Computed values

formula, symmetry, system, functional, result
P1 Sn3 Zr5, #193, "point defect Pb_Sn, 1-in-12 replacement", r²SCAN, a-axis lattice constant 8.608 angstrom; unit cell dimension c 5.960 angstrom; average of the 13 shortest interatomic distances from the doping site 3.247 angstrom; lattice volume change on a per-atom basis 0.305 %
As3 P1 Sn2 Zn2, #5, "point defect Ge_P, 1-in-4 replacement", r²SCAN, a-axis lattice constant 13.13 angstrom; length of lattice vector b 5.809 angstrom; unit cell dimension c 5.796 angstrom; average of the 4 shortest interatomic distances from the doping site 2.529 angstrom; lattice volume change on a per-atom basis 0.665 %
Sr1 Zn1, #62, -, r²SCAN, a-axis lattice constant 8.837 angstrom; length of lattice vector b 4.575 angstrom; unit cell dimension c 6.221 angstrom
Hf1 Mo2 Nb6, -, "(001) film, thickness t ≈ 9 Å (ordered-cell indices)", PBEsol, a-axis lattice constant 3.239 angstrom; length of lattice vector b 10.40 angstrom; average nearest-neighbour interatomic distance 2.676 angstrom; thickness t measured between outermost atomic centres 7.785 angstrom